DFT results

formula & system & functional & remark & low-temperature edge of the ALD window for temperatures scanned from 50 to 400 °C [°C] \\
\hline
thermal Ru ALD on a Ru(10-15) substrate (precursor: Ru(ethylbenzene)(1,3-butadiene), first co-reactant: O$_{2}$, second co-reactant: H$_{2}$) & doses: 10 Pa for 2 s then 100 Pa for 10 s then 100 Pa for 10 s, with 5 s purges, PhEt: ethylbenzene & a mean-field microkinetic model on RPBE//rev-vdW-DF2 (worse than guessing on published processes) & this model missed its lab check; every site acts as a step edge in the model; the precursor already loosens a ligand as it lands; the model has no sink for the precursor's carbon, so any that stays limits growth; the window has gaps; near this end, growth that counts as self-limited may still rise with the dose & 175 \\